Crystal, Symmetry, Method, Volume per atom [Å3/atom]
Ag2Al, "C2/c, no. 15", r2SCAN meta-GGA, 16.5